Computed values

With PET-OMAD-S (machine-learned potential), we obtain for the (100) surface of Nb4CN2 (I4/mmm) (6.6 Å film) a surface energy γ of 1.63 J m-2.
Calculations on the tetragonal MoW2 (001) surface (I4/mmm) (t_film = 9.4 Å) with GGA-PBEsol yield a surface energy γ of 4.31 J m-2.